Calculated properties

monoclinic HfO2, Li-C pair (Li_i–C_O), charge 0, spin 1/2, on the O site with 4 Hf at a mean 2.20 Å, about C1 symmetry, nucleus: Li with 4 O at 1.83 to 2.16 Å, 1 C at 2.09 Å and 2 Hf at 2.44 to 2.55 Å, part of the defect, 2.09 Å from the atom with the most spin; PBEsol on HSE06 geometries; contact hyperfine coupling to the lithium-7 nucleus: -3.01 MHz; lithium-7 axial hyperfine parameter (A∥ − a_iso)/2: 1.61 MHz; CQ(⁷Li): 0.15 MHz; Voronoi spin population of the atom: 0.000 electrons
wurtzite GaN, Be-Li pair (Be_i–Li_Ga), charge +1, spin 1/2, about Cs symmetry, nucleus: Li with 4 N at 1.91 to 1.98 Å, 1 Be at 1.93 Å and 3 Ga at 2.28 to 2.40 Å, part of the defect, 1.93 Å from the atom with the most spin; r2SCAN on HSE06 geometries; contact hyperfine coupling to the lithium-7 nucleus: 14.3 MHz; lithium-7 axial hyperfine parameter (A∥ − a_iso)/2: 3.76 MHz; CQ(⁷Li): -0.12 MHz; Voronoi spin population of the atom: 0.027 electrons